Simulation summary

At the r²SCAN+rVV10 level, AbA-BcB-AbA-BcB-AbA-stacked 5-layer WS₂ (site letters run upward through the stack, cations lowercase and anions uppercase) (remark: not checked against measurements) shows a vacuum-aligned VBM at Γ (upper-side vacuum) of -5.291 eV, a contribution of layer 1 from the bottom to the valence band maximum of 6 %, a contribution of layer 2 from the bottom to the valence band maximum of 27 %, a contribution of layer 3 from the bottom to the valence band maximum of 35 %, a contribution of layer 4 from the bottom to the valence band maximum of 27 % and a contribution of layer 5 from the bottom to the valence band maximum of 6 %.
According to rev-vdW-DF2, the reaction Ti(NH3)Cl3* → Ti(HCl)(NH2)Cl2* on N/Ti-terminated TiN(100) (remark: further bonds break past the saddle) has a d(N–H) at the transition state for the bond being cleaved of 1.61 angstrom, a transition-state Cl–H distance for the bond being formed of 1.41 angstrom, a ν_imag of the transition state (magnitude, slab frozen) of 141 cm^-1, a net atomic Bader charges summed over the adsorbate in the transition state of -0.35 e and a ZPVE correction to the forward barrier height of -0.17 eV.
According to rev-vdW-DF2, CH₃C(CH)(O)C(CH)CH₂ adsorbed on the Ru (101̄1) facet has a Bader charge on the adsorbate (net) of -1.26 e, an adsorbate-induced work function change, one adsorbate per 0.93 nm² of -0.83 eV and a harmonic ν_max of the adsorbate of 3049 cm^-1.
According to r²SCAN+rVV10, a surface O atom (bonded to Si, and to Si of the adsorbate; 0.1 Å above the adsorbate-free surface's top heavy atom) beside the adsorbed product of the step O-SiHCl2* + H2O → O-SiHCl(OH)* + HCl (earlier: SiHCl3 binds at O-H and loses Cl as HCl) on low-cristobalite SiO₂ (101) facet terminated by single silanols at 4.9/nm² (areal coverage of 0.61 per square nanometer) (remark: the product may have lower forms) has a d(O–Si) of 1.61 angstrom and a bond length between surface O and adsorbate Si of 1.61 angstrom.
According to PBE0-D3(BJ)//ωB97X-D3(BJ), the gas-phase ion-pair formation e⁻ + ZnMe(NCO) → Zn(NCO)⁻ + CH3⁺ + e⁻ (remark: not checked against measurements) has a thermochemical onset at 0 K of 11.06 eV.
According to LAK ΔSCF on r²SCAN geometries, an O atom (neighbours Ga at 1.83 Å (which has 4 O), Zn at 1.92 Å (4 O), In at 2.17 Å (5 O), In at 2.63 Å (6 O); 2.9 Å from the defect) at an O vacancy (charge +2; the missing O was bonded to 2 In and 1 Ga; nearest metals In at 2.3 Å, Ga at 2.4 Å, In at 2.4 Å, In at 2.7 Å and Ga at 3.5 Å) in amorphous InGaZnO_x (In/Ga/Zn molar ratio 2/1/1) (remark: not checked against measurements; a learned potential made the glass; includes a lasting rearrangement of the glass; without the cell's charged background, about 0.2 eV higher per unit of positive charge) has an O 1s binding energy relative to the average for oxygen in the defect-free film of 0.54 eV.
At the HSE06 (partly with r²SCAN force constants) + T-matrix and Boltzmann transport level, Na in an interstitial position in cubic diamond (carbon) (charge +1, defect conc. 1E20 cm-3, w/o free-carrier scattering) (remark: the same calculation in r2SCAN missed its lab check on dopants that give free carriers; from a small supercell, whose images affect the defect strongly) shows an average inverse relaxation time for phonon-defect scattering at 4 THz of 0.93 ns⁻¹, an average inverse relaxation time for phonon-defect scattering at 6 THz of 6.2 ns⁻¹, an average inverse relaxation time for phonon-defect scattering at 8 THz of 31 ns⁻¹, an average inverse relaxation time for phonon-defect scattering at 12 THz of 370 ns⁻¹, an average inverse relaxation time for phonon-defect scattering at 16 THz of 160 ns⁻¹ and an average inverse relaxation time for phonon-defect scattering at 24 THz of 230 ns⁻¹.
At the transition-state theory on HSE06-D3(BJ)//r²SCAN+rVV10 level, (2,4-dimethylpentadienyl)(ethylcyclopentadienyl)ruthenium adsorbed on a full inhibitor layer of acetic acid (bound by AcOH + NH2* → C2H3O2* + NH3; 4.3 per nm²), less one molecule per cell, on a-Si₃N₄ surface bearing 4.3 NH₂ groups and 4.3 NH groups per nm² (lateral cell area 1.16 nm², under 10 Pa of gas) (remark: not checked against measurements; one patch of a glass that a learned potential made; the slab has a lower form; with estimated vibrations) shows a log10 θeq of the intact molecule at 250 °C, neglecting reactions of -5.6.
According to r2SCAN, tetragonal indium metal in I4/mmm, no. 139 (body-centred tetragonal structure, in tension along [100], other stresses relaxed) (remark: in r2SCAN the structure is unstable, or nearly so, even before it's strained) has a strain energy at 1% tensile strain of 0.2 meV per atom, a strain energy at 1.75% tensile strain of 0.5 meV per atom, a strain energy at 2.1% tensile strain of 0.7 meV per atom and a strain energy at 2.5% tensile strain of 0.9 meV per atom.
At the HSE06 on r²SCAN geometries level, an In atom (bonded to 6 O; to 5 O without the defect; 3.72 Å from the defect) at interstitial H (charge -1; as H on metal; nearest metals Ga at 1.6 Å, In at 2.7 Å, Zn at 2.8 Å, In at 3.1 Å and Ga at 3.5 Å) in amorphous InGaZnO_x (In/Ga/Zn molar ratio 2/2/1) (remark: such values missed their lab check, which had only other elements; a learned potential made the glass; usually not the lowest form at this charge; includes a lasting rearrangement of the glass; the sign means little, as η is near 1) shows a ¹¹⁵In quadrupolar coupling constant C_Q of -168 MHz.
According to PBEsol, the 180° polarization domain wall on the (100) plane of orthorhombic ZrO₂ (space group No. 29, Pca2_1) (tetragonal pattern unchanged, polar layers kept in register, -1% biaxial strain in the plane normal to the polar axis) (remark: not checked against measurements) has a DW energy of 203.9 mJ/m², a DW motion barrier for a uniform one-step displacement of the whole wall, O confined to its cation tetrahedron of 66.6 mJ/m² and a polarisation change across the wall, with oxygen remaining in its cation tetrahedron of 115.4 μC cm⁻².
According to r²SCAN on r²SCAN+rVV10 geometries, the reaction Si-Si + HF → Si-F + H-Si of one molecule with one Si-Si bond in hydrogenated amorphous SiC with 42 atomic percent hydrogen (simulated as Si₄₀C₄₄H₆₀) (at one 2.49 Å bond picked for a low product, with the attacked Si bonded to 1 H, 2 C and 1 Si, and the leaving Si to 3 C and 1 Si at angles of 98°, 107° and 135° to the bond) (remark: the same calculation in r2SCAN+rVV10 missed its lab check on reaction energies; the glass is a bond-switching model) has a reaction energy relative to the gas-phase molecule and the pristine glass (negative = exothermic) of -2.04 eV.
At the r²SCAN+rVV10 level, a free-standing (100) film of 6 cation layers cut from monoclinic (P21/c) Hf0.5Zr0.5O2 (Hf and Zr in alternate planes, with 4 H2O taken up on each face per 27 Å² cell) (remark: not checked against measurements; some molecules are loosely bound and turn easily; sensitive to the arrangement of H) shows a CN_eff (cation layer 1 from the higher-E_vac side) of 6.8, a CN_eff (cation layer 2 from the higher-E_vac side) of 6.8, a CN_eff (cation layer 3 from the higher-E_vac side) of 6.7, a CN_eff (cation layer 4 from the higher-E_vac side) of 6.8, a CN_eff (cation layer 5 from the higher-E_vac side) of 6.8 and a CN_eff (cation layer 6 from the higher-E_vac side) of 6.8.
At the detailed balance with unit sticking on optB88-vdW//rev-vdW-DF2 level, C2H6 adsorbed on Rh(111) (remark: the same calculation in rev-vdW-DF2 missed its lab check on binding energies) shows a log10 of the rate constant for desorption in s⁻¹ at 200 °C of 10.6, a log10 of the rate constant for desorption in s⁻¹ at 300 °C of 11.1 and a log10 of the rate constant for desorption in s⁻¹ at 400 °C of 11.5.
According to B2GP-PLYP-D3(BJ)//ωB97X-D3(BJ), the gas-phase dissociative electron attachment e⁻ + HfCl2(OtBu) → HfCl(OtBu) + Cl⁻ (remark: not checked against measurements; the spin-orbit correction may lower a closed shell slightly too much) has a thermochemical onset at 0 K of 1.59 eV.
According to scalar-relativistic MP2, an isolated neutral H–He atom pair (lowest state found, E(AB) − E(A) − E(B)) (remark: not checked against measurements) has a pair potential V(r) at r = 1.2 Å of 1.168 eV, a pair potential V(r) at r = 1.3 Å of 0.874 eV, a pair potential V(r) at r = 1.4 Å of 0.650 eV, a pair potential V(r) at r = 1.5 Å of 0.481 eV, a pair potential V(r) at r = 1.6 Å of 0.353 eV and a pair potential V(r) at r = 1.8 Å of 0.187 eV.
According to PW6B95-D3(BJ)//ωB97X-D3(BJ), the gas-phase reaction Mo(cyclo[CH2CHCHCHCHCHCH])(CO)2 + B(OH)(OSiH3)2 → MoH(cyclo[CH2CHCHCHCHCHCH])(OB(OSiH3)2)(CO)2 (second reactant: a molecular model of boron's hydroxyl; surface modeled: silica) (remark: not checked against measurements) has a ΔH‡ (298 K, singlet path, vs. separated reactants) of 7.3 kJ mol⁻¹.
At the HSE06 (partly with r²SCAN force constants) + Boltzmann transport (3- and 4-phonon and isotope scattering) level, cubic boron monoarsenide (RTA, 300 K) shows an upper cutoff frequency for 10% of the cumulative phonon thermal conductivity of 3.1 THz, an upper cutoff frequency for 50% of the cumulative phonon thermal conductivity of 5.7 THz and an upper cutoff frequency for 90% of the cumulative phonon thermal conductivity of 7.4 THz.
According to LAK, tetragonal Ta₃Ga₂ in P4/mbm, no. 127 (r2SCAN lattice parameters and atomic positions) has a Sharvin conductance per unit area through the (001) plane of 0.555 ×10¹⁵ S/m², a Sharvin conductance per unit area through the (100) plane of 0.327 ×10¹⁵ S/m², a Sharvin conductance per unit area through the (110) plane of 0.308 ×10¹⁵ S/m², a Sharvin conductance per unit area through the (101) plane of 0.505 ×10¹⁵ S/m² and a Sharvin conductance per unit area through the (111) plane of 0.470 ×10¹⁵ S/m².
At the HSE06 (partly with r²SCAN force constants) + T-matrix and Boltzmann transport level, a Sr atom occupying an Al lattice site in corundum (aluminum(III) oxide) (charge state -1, off-center Sr, free-carrier scattering neglected, defect concentration 1×10²⁰ cm⁻³, directionally averaged) (remark: the same calculation in r2SCAN missed its lab check on dopants that give free carriers; the defect's scattering is probably a little low) shows a kL (T = 200 K) of 42.5 W/(m·K), a kL (T = 400 K) of 20.0 W/(m·K) and a kL (T = 600 K) of 13.8 W/(m·K).
According to PBE0-D3(BJ)/SMD//B3LYP-D4, the Si–H oxidation reaction between Si(OH)₃-H and CH3C(O)OOH in water (3 extra explicit H2O, [etchant] = 1 M, multistep oxidation pathway) (remark: this method missed its lab check) has a relative Gibbs energy of the pre-reactive complex (25 °C, separated reactants as zero) of 8.2 kJ mol⁻¹, a ΔG(INT1, adduct) at 25 °C relative to separated reactants of 60.2 kJ mol⁻¹, a ΔG(TS2, 2 H transfers) vs. separated reactants at 25 °C of 61.9 kJ mol⁻¹, a ΔG(separated reactants → adduct Int2) at 25 °C of 43.7 kJ mol⁻¹, a Gibbs energy of the third transition state relative to the separated reactants (H-O forms, Si-H breaks, O-O breaks and 2 H transfers, 25 °C) of 82.3 kJ/mol and a ΔG(separated reactants → product complex) at 25 °C of -439.4 kJ mol⁻¹.
According to r²SCAN with HSE06 band edges, a Ta atom occupying an Y lattice site in YAG (yttrium aluminium garnet) in Ia3̄d, no. 230 (Δμi = 0 for all elements, relative to the elemental phases) (remark: not checked against measurements) has a formation energy with the Fermi level at midgap of 3.23 eV and a favored charge state for the Fermi level at the gap center of 2 e.
At the ωB97M-V//ωB97X-D3(BJ) level, the gas-phase dissociation Rh(allyl)⁻ → Rh⁻ + allyl (remark: not checked against measurements; an atom's spin-orbit lowering may be too small; more diffuse functions might bind the anion more) shows an energy change on dissociation at 0 K of 2.15 eV.
According to LAK on r²SCAN geometries, a Ga atom (bonded to 4 O; 2.77 Å from the defect) at an O vacancy (charge +2; the missing O was bonded to 1 In and 2 Ga; nearest metals In at 2.1 Å, Ga at 2.6 Å, Ga at 2.7 Å, Ga at 2.8 Å and Zn at 3.0 Å) in amorphous InGaZnO₄ (a-InGaZnO₄) (remark: such values missed their lab check; a learned potential made the glass; includes a lasting rearrangement of the glass) has a ⁷¹Ga quadrupole coupling constant (C_Q) of 26.7 MHz.